Relaxed structures from a DFT study of Fe on Ga's site next to Sn on Ga's site in Ga2O3 (C2/m)

They can include metastable forms and reference structures, such as a clean host or a free molecule. Learned potentials proposed many of the starting structures, and made any amorphous part.

A periodic cell (FeGa66O102Sn, net moment 4 μB), relaxed in r2SCAN:
170
Lattice="-3.3555 -4.5596 -11.2827 -1.3864 -12.1589 5.6413 -10.8701 6.0794 -5.6413" pbc="T T T"
Ga -13.519 1.514 -15.266
O -13.051 -4.567 -13.494
O -13.069 -1.524 -13.491
O -13.064 1.514 -13.489
Ga -10.187 -3.037 -12.945
Ga -10.186 -0.001 -12.945
O -9.188 -4.551 -12.661
O -9.196 -1.521 -12.657
Ga -13.405 -6.087 -12.334
Ga -13.409 -3.05 -12.337
Ga -13.41 -0.005 -12.334
O -11.519 -6.083 -11.644
O -5.387 -4.56 -11.642
O -11.525 -3.041 -11.647
O -11.526 -0.006 -11.644
O -13.567 -7.605 -10.933
O -7.444 -6.075 -10.925
O -13.58 -4.56 -10.932
O -7.446 -3.047 -10.922
O -13.574 -1.526 -10.935
Ga -11.695 -10.641 -10.227
Ga -11.678 -7.596 -10.225
Ga -5.555 -6.081 -10.242
Ga -11.692 -4.554 -10.242
Ga -5.545 -3.042 -10.246
Ga -11.683 -1.516 -10.245
Ga -11.682 1.518 -10.24
O -9.765 -7.6 -9.888
O -3.646 -6.082 -9.906
O -9.789 -4.552 -9.922
O -9.782 -1.518 -9.909
O -9.786 1.51 -9.901
Ga -8.774 -9.134 -9.604
Ga -8.776 -6.066 -9.605
Ga -8.789 -3.039 -9.626
Ga -8.779 -0.002 -9.624
O -12.056 -12.159 -9.073
O -12.062 -9.125 -9.087
O -5.908 -7.601 -9.086
O -12.063 -6.069 -9.094
O -5.888 -4.555 -9.093
O -12.063 -3.028 -9.087
O -5.902 -1.535 -9.075
O -12.059 0.001 -9.083
O -12.054 3.036 -9.077
O -8.238 -9.25 -7.884
O -8.255 -5.955 -7.872
O -8.322 -2.999 -7.852
O -8.318 -12.188 -7.838
O -8.315 0.012 -7.848
Ga -5.443 -10.654 -7.309
Ga -11.596 -9.124 -7.311
Ga -5.427 -7.616 -7.324
Ga -11.61 -6.071 -7.316
Ga -5.421 -4.554 -7.334
Ga -11.598 -3.022 -7.314
Ga -5.436 -1.521 -7.306
Ga -11.579 0.008 -7.312
Ga -11.572 3.042 -7.309
O -4.44 -12.17 -7.024
O -10.591 -10.639 -7.024
O -4.446 -9.135 -7.022
O -10.654 -7.593 -7.041
O -4.461 -6.083 -6.999
O -10.617 -4.545 -7.031
O -4.442 -3.037 -7.013
O -10.59 -1.512 -7.023
O -10.582 1.523 -7.02
O -10.578 4.56 -7.022
Fe -8.707 -7.62 -6.758
Ga -8.67 -13.689 -6.679
Ga -8.669 -10.656 -6.684
Ga -8.713 -4.52 -6.727
Ga -2.535 -3.041 -6.689
Ga -8.679 -1.496 -6.691
Ga -8.671 1.529 -6.693
O -6.768 -13.697 -5.995
O -6.745 -10.685 -5.981
O -12.918 -9.131 -5.992
O -6.718 -7.633 -5.972
O -12.921 -6.07 -5.987
O -6.746 -4.509 -6.003
O -6.772 -1.502 -5.999
O -6.778 1.525 -5.995
O -8.828 -12.193 -5.279
O -8.882 -5.948 -5.251
O -2.702 -4.559 -5.29
O -8.825 -3.016 -5.287
O -2.707 -1.519 -5.28
O -8.836 0.007 -5.286
O -8.836 3.04 -5.287
O -8.806 -9.242 -5.244
Ga -6.931 -12.186 -4.594
Ga -6.947 -9.197 -4.603
Ga -13.075 -7.606 -4.596
Sn -6.944 -6.078 -4.608
Ga -6.932 -2.968 -4.603
Ga -6.946 0.026 -4.595
Ga -6.953 3.046 -4.586
O -5.02 -15.202 -4.266
O -5.018 -12.177 -4.257
O -11.162 -7.617 -4.271
O -11.19 -4.541 -4.262
O -5.023 -3.028 -4.256
O -11.16 -1.523 -4.274
O -5.037 0.013 -4.26
O -11.162 1.518 -4.27
O -5.03 -9.126 -4.244
O -4.953 -6.075 -4.223
Ga -4.019 -13.689 -3.976
Ga -4.036 -10.653 -3.974
Ga -10.154 -9.137 -3.989
Ga -3.99 -7.636 -3.961
Ga -10.23 -6.071 -3.971
Ga -3.986 -4.519 -3.957
Ga -10.167 -3.039 -3.985
Ga -4.035 -1.5 -3.972
Ga -10.174 -0.003 -3.981
Ga -10.17 3.036 -3.984
O -7.269 -10.682 -3.415
O -7.314 -7.663 -3.391
O -7.27 -4.482 -3.389
O -7.294 -1.491 -3.431
O -7.309 1.53 -3.432
O -3.558 -13.683 -2.2
O -3.57 -10.642 -2.198
O -9.705 -9.117 -2.206
O -3.563 -7.605 -2.187
O -9.694 -6.079 -2.214
O -3.561 -4.548 -2.186
O -9.692 -3.046 -2.213
O -3.565 -1.514 -2.202
O -3.57 1.516 -2.201
Ga -6.827 -1.506 -1.657
Ga -6.82 -10.653 -1.646
Ga -6.82 -7.617 -1.61
Ga -6.806 -4.536 -1.603
O -5.827 -12.169 -1.359
O -5.83 -9.131 -1.359
O -5.833 -6.081 -1.413
O -11.959 -4.565 -1.382
O -5.823 -3.017 -1.36
Ga -10.058 -7.599 -1.054
Ga -3.924 -12.163 -1.041
Ga -3.925 -9.124 -1.032
Ga -3.919 -6.077 -1.034
Ga -10.051 -4.559 -1.049
Ga -3.916 -3.027 -1.03
Ga -3.925 0.001 -1.042
O -2.047 -9.111 -0.352
O -2.036 -6.077 -0.36
O -2.03 -3.035 -0.355
O -8.174 -7.602 -0.349
O -8.164 -4.558 -0.35
O -10.22 -6.084 0.348
O -4.101 -10.633 0.367
O -4.101 -7.591 0.364
O -4.094 -4.561 0.352
Ga -2.202 -7.604 1.048
Ga -2.203 -4.566 1.045
Ga -2.221 -10.636 1.054
O -6.431 -6.085 1.342
O -6.43 -9.111 1.379
Ga -5.434 -10.626 1.673
Ga -5.431 -7.592 1.678
O -2.551 -12.165 2.206
O -2.569 -9.117 2.21
O -2.532 -6.089 2.198
Ga -2.089 -12.16 3.979
Ga -2.084 -9.125 3.977
